Formula & Space group & Functional & Result & lab value \\
\hline
KAg2CuCl6 & P1 & r2SCAN+rVV10 & E$_{f}$ -0.99 eV/atom & - \\
CsNaHfBr$_{6}$ & P-31c & r2SCAN+rVV10 & splitting of the top two valence bands 0.00 eV & - \\
Ni$_{5}$(SeO$_{3}$)$_{4}$Cl$_{2}$ & P-1 & HSE06 & theoretical direct gap E$_{g}$^dir 4.26 eV & - \\
cubic caesium cadmium bromide & - & r2SCAN+rVV10 & hull distance 18 meV/atom; crystal binding energy relative to isolated atoms 2.79 eV/atom; density 4.86 g/cm^3 & CsCdBr3 (hexagonal, P63/mmc): density 4.77 g/cm³ \\
Ni$_{8}$Ge$_{2}$Si & Immm & HSE06 & theoretical band gap 0.00 eV & - \\
Sr$_{2}$UNpN$_{6}$ & C2/m & r2SCAN & Np 5f orbital occupancy per atom 3.8; centre of gravity of the occupied Np 5f states with respect to the Fermi energy -1.68 eV; N 2p orbital occupancy per atom 3.8; centre of gravity of the occupied N 2p states with respect to the Fermi energy -2.08 eV & - \\
SrTi2Nb2O6 & P4/mmm & r2SCAN+U & color coordinate L* 69; color coordinate a* -2; colour coordinate b* 3; chroma C* 4 & - \\
Nb$_{2}$AuC & R3m & r2SCAN & partial DOS of Nb 4d states at E$_{F}$ per eV and Nb atom 1.02; partial DOS of Au 5d states at E$_{F}$ per eV and Au atom 0.21; partial DOS of C 2p states at E$_{F}$ per eV and C atom 0.13 & - \\
NaLi2PuCl6 & R3 & r2SCAN & nearest-neighbour Li–Cl distance 2.50 Å; nearest-neighbour Pu–Cl distance 2.73 Å; nearest-neighbour Na–Cl distance 2.76 Å & - \\
KCu$_{6}$P$_{2}$ & P4/mmm & r2SCAN & E$_{f}$ -0.18 eV/atom & - \\
ZrNi$_{2}$Zn & P6$_{3}$/mmc & r2SCAN & mean imaginary part of the interband dielectric function from 800 to 2500 nm 35 & - \\
Ni2RhCu & Pmmm & r2SCAN & volume 11.7 Å3/atom & - \\
Cs$_{2}$PtC$_{2}$ & P-3m1 & r2SCAN & electron effective mass m* 0.37 m_0 & - \\
Ba2CrSbO6 & Fm-3m & HSE06 & theoretical direct gap E$_{g}$^dir 2.93 eV; bandgap calculated with spin–orbit coupling (SOC) 2.93 eV & - \\
Mn3Al4Cr2O12 & C2/m & r2SCAN+U & E$_{f}$ -2.80 eV/atom & - \\
Cs$_{2}$MoO$_{2}$F$_{4}$ & Cmc2$_{1}$ & r2SCAN shifted to the HSE06 gap & optical absorption edge at 1 μm⁻¹ (direct transitions only) 5.52 eV; theoretical absorption threshold measured from the band-gap energy 0.25 eV; optical absorption edge at 10 μm⁻¹ (direct transitions only) 6.07 eV; coefficient of direct absorption for 589 nm light 0.00 per μm; photovoltaic efficiency limit of a 0.5 μm film from direct optical transitions 0.0 % & - \\